Computed values

According to rev-vdW-DF2, Rh(acac)(CO)2 adsorbed on Rh(211) precovered with 7.9 NH per nm² (1.78 nm² cell, acac: acetylacetonate) has a shortest bond from adsorbate Rh to surface Rh of 2.71 Å, a minimum adsorbate–surface C–Rh distance of 2.01 Å, a length of the longest C-C bond within the adsorbed species of 1.51 Å, a Rh–O bond distance in the adsorbate of 2.12 Å, a longest intra-adsorbate C-O bond length of 1.28 Å and a Rh–C bond distance in the adsorbate of 1.95 Å.